N dangling bond (backed by three Ga) with added H near the interface of Al2SiO5 on GaN(0001), in the GaN, 1.3 Å away from interface 2 with Al₂SiO₅, nitrogen face (0001̄); DFT-HSE06 (remark: one site in one model; a lower structure may be missing; not checked against measurements); binding energy (positive if bound) relative to interstitial H 5.1 Å into the GaN (Fermi level at the VBM of GaN): 1.95 eV; binding energy (positive if bound) relative to interstitial H 5.1 Å into the GaN (Fermi level at mid-gap of GaN): 3.29 eV; binding energy (positive if bound) relative to interstitial H 5.1 Å into the GaN (Fermi level at the CBM of GaN): 2.41 eV